| formula | symmetry | case | functional | lattice parameter a [Å] | b-axis length [Å] | cell parameter along the c axis [Å] | average of the 4 shortest interatomic distances from the doping site [Å] | per-atom volume change ΔV/V0 [%] |
|---|---|---|---|---|---|---|---|---|
| FeSeS | P21/c | Sb substituting for S, 1 in 8 | r²SCAN | 5.860 | 5.661 | 5.852 | 2.439 | 3.550 |